{"compound": "CrPtPd6", "space_group": "P4/mmm, tetragonal", "system": "neutral platinum-on-palladium antisite (PtPd) (site 1 of 2), supercell size: 32 atoms, reference: pure elements", "method": "SevenNet-l3i5 (machine-learned potential)", "formation energy [eV]": -0.20}
{"compound": "Mn5Si", "space_group": "P-62m, hexagonal", "system": "neutral vacant manganese site (VMn) (next to 10 Mn and 2 Si), 36-atom supercell, Mn-rich conditions", "method": "PET-OMat-S (machine-learned potential)", "formation energy [eV]": 1.71}
{"compound": "Pd3NiSe6", "space_group": "R3", "system": "neutral Pd vacancy (site 1 of 3), 30-atom cell, from the pure elements", "method": "MACE-MPA-0 (machine-learned potential)", "formation energy [eV]": 1.05}
{"compound": "Mg2Cd3ZnTe6", "space_group": "P-4m2", "system": "neutral Cd-on-Mg antisite, 24-atom cell, from the pure elements", "method": "HSE06 hybrid DFT", "remark": "doubtful: it includes the strain energy of another functional's geometry", "formation energy [eV]": 0.90}
{"compound": "Sr3ScTa2O9", "space_group": "P-3m1, trigonal", "system": "neutral scandium-on-strontium antisite (ScSr) (site 1 of 2), supercell size: 30 atoms, reference: pure elements", "method": "r2SCAN meta-GGA", "formation energy [eV]": 3.44}
{"compound": "PdAu3Cu2In3", "space_group": "P-62m", "system": "neutral Au-on-In antisite, 27-atom cell, from the pure elements", "method": "PET-OMat-S (machine-learned potential)", "formation energy [eV]": 0.18}
{"compound": "Ti2SiAsTe2", "system": "neutral vacant tellurium site (VTe) in a sheet, supercell size: 24 atoms, reference: pure elements", "method": "DFT (PBEsol)", "formation energy [eV]": 2.48}
{"compound": "Pd4NiCuSn2", "space_group": "Pmmm", "system": "neutral Sn-on-Pd antisite (site 1 of 3), 32-atom cell, from the pure elements", "method": "DFT (PBEsol)", "formation energy [eV]": 1.54}
{"compound": "phosphonium bromide", "space_group": "P4/nmm, tetragonal", "system": "neutral native hydrogen interstitial (H(i)), supercell size: 48 atoms, reference: pure elements", "method": "r²SCAN+D3(BJ)", "formation energy [eV]": 2.43}
{"compound": "Sn6GeSi3", "space_group": "P1", "system": "neutral Si-on-Sn antisite (site 4 of 6), 30-atom cell, from the pure elements", "method": "HSE06 hybrid DFT", "remark": "doubtful: it includes the strain energy of another functional's geometry", "formation energy [eV]": -0.05}
{"compound": "Sc2AgGa", "space_group": "Fm-3m, cubic", "system": "neutral carbon at an interstitial site (C(i)), supercell size: 32 atoms, reference: pure elements", "method": "DFT (PBEsol)", "formation energy [eV]": 0.39}
{"compound": "stannite-type Cu2MnGeSe4", "system": "neutral lithium at an interstitial site (Li(i)), supercell size: 32 atoms, reference: pure elements", "method": "DFT (PBEsol)", "formation energy [eV]": -0.91}
{"compound": "In6PAs5", "space_group": "R3", "system": "neutral O interstitial, 24-atom cell, from the pure elements", "method": "SCAN+rVV10", "remark": "doubtful: it includes the strain energy of another functional's geometry", "formation energy [eV]": -1.69}
{"compound": "AgCu5P", "space_group": "P4/mmm", "system": "neutral Ag vacancy, 28-atom cell, from the pure elements", "method": "PET-OMAD-S (machine-learned potential)", "formation energy [eV]": 1.33}
{"compound": "Y4Bi3", "space_group": "I-43d, cubic", "system": "neutral native bismuth interstitial (Bi(i)), 28-atom supercell, Y-rich conditions", "method": "DFT-LDA", "remark": "doubtful: it includes the strain energy of another functional's geometry", "formation energy [eV]": 4.23}
{"compound": "Pt2Pd4B", "space_group": "Fddd, orthorhombic", "system": "neutral vacant platinum site (VPt), supercell size: 28 atoms, reference: pure elements", "method": "HSE06 hybrid DFT", "remark": "doubtful: it includes the strain energy of another functional's geometry", "formation energy [eV]": 1.41}
{"compound": "HgZn5S3Te3", "space_group": "P3m1, trigonal", "system": "neutral native tellurium interstitial (Te(i)), supercell size: 36 atoms, reference: pure elements", "method": "HSE06 hybrid DFT", "remark": "doubtful: it includes the strain energy of another functional's geometry", "formation energy [eV]": 2.02}
{"compound": "NdGa6", "space_group": "P4/nbm, tetragonal", "system": "neutral vacant gallium site (VGa) (5-fold site), 28-atom supercell, Ga-rich conditions", "method": "DFT (PBEsol)", "formation energy [eV]": 1.31}
{"compound": "ScAl5N6", "space_group": "P31m, trigonal", "system": "neutral vacant aluminum site (VAl) (site 1 of 2), supercell size: 36 atoms, reference: pure elements", "method": "r2SCAN meta-GGA", "formation energy [eV]": 9.29}
{"compound": "Cd4ZnSSe4", "space_group": "R3m, rhombohedral", "system": "neutral sulfur-on-selenium antisite (SSe) (site 1 of 4), supercell size: 30 atoms, reference: pure elements", "method": "DFT-LDA", "remark": "doubtful: it includes the strain energy of another functional's geometry", "formation energy [eV]": -0.20}
{"compound": "BeHg3Zn2Te6", "space_group": "Cm, monoclinic", "system": "neutral vacant zinc site (VZn) (site 2 of 2), supercell size: 36 atoms, reference: pure elements", "method": "r²SCAN-L", "remark": "doubtful: it includes the strain energy of another functional's geometry", "formation energy [eV]": 1.85}
{"compound": "YbMgGe", "space_group": "Pnma, orthorhombic", "system": "neutral magnesium-on-germanium antisite (MgGe), supercell size: 24 atoms, reference: pure elements", "method": "LAK", "remark": "doubtful: it includes the strain energy of another functional's geometry", "formation energy [eV]": 3.01}
{"compound": "PbBrI", "space_group": "R-3m, rhombohedral", "system": "neutral copper at an interstitial site (Cu(i)), supercell size: 24 atoms, reference: pure elements", "method": "HSE06+D3(BJ)", "remark": "doubtful: it includes the strain energy of another functional's geometry", "formation energy [eV]": 2.09}
{"compound": "ferroelectric alpha-potassium tetrabromozincate", "system": "neutral vacant potassium site (VK) (site 2 of 2), supercell size: 28 atoms, reference: pure elements", "method": "r2SCAN meta-GGA", "formation energy [eV]": 5.17}